First-principles data

## scandium and vanadium co-doped o-HfO2 (Pbcn), dopant contents 3.12% Sc and 3.12% V of cation sites, zero external stress, random alloy modelled by one Hf30ScVO64 SQS
HSE06 on r²SCAN+rVV10 geometries results
remark: not checked against measurements
top of the occupied states relative to that of the polar Pca2_1 phase, anion-aligned: -0.38 eV
CBM position referenced to the CBM of the polar Pca21 phase, using anion alignment: 0.22 eV

## antipolar orthorhombic HfO2 (space group Pbca) with substitutional lanthanum at 6.25% of cation sites, charge-compensating vacancies at 1.56% of O sites and uncompensated vacancies at another 1.56% of O sites, zero external stress, random alloy modelled by one Hf30La2O62 SQS
HSE06 on r²SCAN+rVV10 geometries results
remark: not checked against measurements
top of the occupied states relative to that of the polar Pca2_1 phase, anion-aligned: 0.11 eV
CBM position referenced to the CBM of the polar Pca21 phase, using anion alignment: 0.12 eV

## monoclinic (P21/c) ZrO2 with K on 6.25% of the cation sites and compensating vacancies on 4.69% of the O sites, stress-free, one quasi-random Zr30K2O61 cell
HSE06 on r²SCAN+rVV10 geometries results
remark: not checked against measurements; a more distorted form of the stress-free polar phase is lower
top of the occupied states relative to that of the polar Pca2_1 phase, anion-aligned: -0.03 eV
CBM position referenced to the CBM of the polar Pca21 phase, using anion alignment: -0.14 eV

## antipolar orthorhombic ZrO2 (space group Pbca) with substitutional scandium at 6.25% of cation sites, charge-compensating vacancies at 1.56% of O sites and uncompensated vacancies at another 3.12% of O sites, zero external stress, random alloy modelled by one Zr30Sc2O61 SQS
HSE06 on r²SCAN+rVV10 geometries results
remark: not checked against measurements
top of the occupied states relative to that of the polar Pca2_1 phase, anion-aligned: -0.01 eV
CBM position referenced to the CBM of the polar Pca21 phase, using anion alignment: -0.13 eV

## P42/nmc tetragonal Hf0.5Zr0.5O2, K on 6.25% of cation sites, compensating O vacancies on 4.69% of O sites, zero external stress, random alloy modelled by one Hf15Zr15K2O61 SQS
HSE06 on r²SCAN+rVV10 geometries results
remark: not checked against measurements; a more distorted form of the stress-free polar phase is lower; the tetragonal cell is distorted, and is tetragonal only on average
top of the occupied states relative to that of the polar Pca2_1 phase, anion-aligned: -0.11 eV
CBM position referenced to the CBM of the polar Pca21 phase, using anion alignment: 0.52 eV

## Mg-doped t-ZrO2 (P42/nmc) with 3.12% cation substitution, 1.56% charge-compensating and 3.12% uncompensated O vacancies per O site, zero external stress, random alloy modelled by one Zr31MgO61 SQS
HSE06 on r²SCAN+rVV10 geometries results
remark: not checked against measurements
top of the occupied states relative to that of the polar Pca2_1 phase, anion-aligned: 0.63 eV
CBM position referenced to the CBM of the polar Pca21 phase, using anion alignment: 0.07 eV

## tetragonal P42/nmc HfO2 with Y substituting 3.12% of the cation sites and H substituting 1.56% of the anion sites, zero external stress, random alloy modelled by one Hf31YO63H SQS
HSE06 on r²SCAN+rVV10 geometries results
remark: not checked against measurements
top of the occupied states relative to that of the polar Pca2_1 phase, anion-aligned: 0.05 eV
CBM position referenced to the CBM of the polar Pca21 phase, using anion alignment: 0.20 eV